| Crystal | Space group | System | Method | Remark | Result |
|---|---|---|---|---|---|
| surface reaction between Al(CH₃)₂* and MoO₂F₂* giving Al(CH₃)₂F* and MoO₂F* on molybdenum (110) | - | - | RPBE//rev-vdW-DF2 | only an estimate, as no saddle converged | E_act vs. separately adsorbed reactants 0.62 eV |
| Rb | Im-3m | r2SCAN structure | PBEsol + Boltzmann transport with a constant mean free path | the same calculation in r2SCAN missed its lab check | low-field Hall coefficient R0 at T = 295 K -5.92 ×10⁻¹⁰ m³/C |